Simulation summary

Within r²SCAN+D3(BJ), the (11-20) surface of TiCuAl2 [R-3m] (4.2 Å film) is found to have a density of states within about 0.2 eV of the Fermi energy of 0.804 states/eV per atom.

Within v2-sregTM, a substitutional Co impurity at the Au site (Co(Au)) in hexagonal NbAu2 [#191] (sublattice concentration 1/18) is found to have a density of states within about 0.4 eV of the Fermi energy of 0.401 states/eV per atom.

Within HSE06, a substitutional P impurity at the N site (P(N)) in monoclinic CaLa2SnN [#10] (sublattice concentration 1/6) is found to have a substitution energy of 0.91 eV.

Within HSE06, hexagonal Y3Sc3RhPbSi [#174] (remark: doubtful: the average over energy may be far from the value at the Fermi level itself, and can even change the other way) is found to have a density of states within about 0.4 eV of the Fermi energy of 0.743 states/eV per atom.

Within LDA, a (001)-oriented cubic Ba3Pd4Zn4 surface [#217] (film 7.9 angstroms in thickness) is found to have a computed bandgap energy of 0.00 eV.

Within r2SCAN, a neutral Cu-site vacancy (V(Cu)) (11-fold site) in tetragonal CaCu8As4 [#87] (supercell size: 26 atoms) is found to have a density of states within about 0.4 eV of the Fermi energy of 0.342 states/eV per atom.

An atomically thin sheet of PtSSe was studied in HSE06 (remark: doubtful), where its electron affinity equals 4.64 eV.

Within PET-OMat-S (machine-learned potential), a (100)-oriented tetragonal Ba2MnO4 surface [#139] (film 9.8 angstroms in thickness) (remark: not the ground state) is found to have a surface energy σ of 0.79 J/m^2.

trigonal TaNb4VC3 [#156] was studied in PBEsol, where its density of states within about 0.4 eV of the Fermi energy equals 0.515 states/eV per atom.

As substituting for Bi in Au4InBiSb2 [I4/mmm] (1 in 4) was studied in PBEsol, where its substitution energy equals 0.21 eV.

The (10-10) surface of Sc3As2S [P-3m1] (16.3 Å film) was studied in r²SCAN+D3(BJ), where its density of states within about 0.2 eV of the Fermi energy equals 0.525 states/eV per atom.

Within Hartree-Fock, a neutral S-on-Ga antisite (site 1 of 2) in In2GaSe2S [P3m1] (36-atom cell) is found to have a total magnetic moment per cell of 1 μB and a largest local spin magnetic moment μ_spin of 0.593 μB.

A substitutional Bi impurity at the Pd site (Bi(Pd)) in tetragonal PdNiGe [#129] (sublattice concentration 1/8) was studied in r2SCAN, where its cell parameter a equals 3.727 Å, its cell parameter along the c axis equals 6.166 Å, its average bond length at the dopant site (13 nearest neighbors) equals 2.988 Å and its volume change per atom equals 5.764 %.

Within TPSSh, monoclinic Pb6S2Te3Se [#5] (remark: doubtful: it includes the strain energy of another functional's geometry) is found to have an excess enthalpy over a mechanical mixture of C2/m Pb3SSe2 and C2/m Pb3STe2 of 6.175 meV/atom.

A neutral S-on-C antisite (S(C)) in hexagonal V4C2PS [#187] (supercell size: 32 atoms) was studied in HSEsol, where its density of states within about 0.4 eV of the Fermi energy equals 0.446 states/eV per atom.

a (001)-oriented monoclinic KAuS3 surface [#15] (film 13.8 angstroms in thickness) was studied in HISS, where its computed lowest direct bandgap equals 3.589 eV.

A neutral In-site vacancy (V(In)) (site 1 of 2) in tetragonal ordered In0.625Ga0.375Te [#139] (32-atom cell, chemical potentials of the pure elements) was studied in LDA (remark: doubtful: it includes the strain energy of another functional's geometry), where its formation enthalpy equals 0.91 eV.

Within HSE06, the (11-20) surface of MgCd2ZnSe4 [P3m1] (8.4 Å film) is found to have an average nearest-neighbour interatomic distance of 2.517 Å, a vertical distance between the film's topmost and bottommost nuclei of 6.953 Å and a minimum nearest-neighbour distance of 2.376 Å.

An atomically thin sheet of rhombohedral BiAsSe3 [#160] (1-layer slab) was studied in HSE06, where its computed lowest direct bandgap equals 1.631 eV.

Within rVV10, a sheet of ScSe2 [P-1] (1 layer) is found to have an ionisation energy of 6.14 eV.

Within HSE06, a (010)-oriented monoclinic Rb3LaCl6 surface [#12] (film 8.0 angstroms in thickness) is found to have an ionisation energy of 7.58 eV.

orthorhombic Ti3Ir2PdZnIn2 [#38] was studied in r2SCAN, where its R(589 nm) equals 55.87 %, its n(589 nm) equals 3.608, its extinction coefficient k at 589 nm equals 3.387, its n(193 nm) equals 1.294 and its extinction coefficient k at 193 nm equals 2.083.

A neutral Zn-site vacancy (V(Zn)) in tetragonal Zr2AuZn [#123] (supercell size: 32 atoms) was studied in r2SCAN, where its density of states within about 0.4 eV of the Fermi energy equals 0.951 states/eV per atom.

Within rMS-RPBEl, the (100) surface of YTi2Al4 [I4/mmm] (3.4 Å film) is found to have a vacuum work function of 4.31 eV.